DFT results

AuSrAs (P-6m2), +2.4% biaxial strain in the (0001) plane | DFT (LDA) | cell volume per atom: 25 Å^3/atom
In2CdTe2 (P21/m) | DFT-PBEsol | cell volume per atom: 30 Å^3/atom
AlK2F6 (P-3m1), at 10 GPa | DFT-r2SCAN | cell volume per atom: 11 Å^3/atom
TiSn2NbTe8 (P3m1) | r²SCAN+D3(BJ) | cell volume per atom: 30 Å^3/atom